DFT results

| compound | space group | theory | remark | B/G | longitudinal sound velocity v_L [km s⁻¹] | v_t [km s⁻¹] | v_m [km s⁻¹] | Debye characteristic temperature [K] | κ_L,min [W/m-K] |
|---|---|---|---|---|---|---|---|---|---|
| hexagonal Ca3NiIn3Ge2 | P-62m, hexagonal | r2SCAN meta-GGA | metallic, and in good metals electrons carry most of the heat | 1.41 | 4.64 | 2.80 | 3.10 | 327 | 0.72 |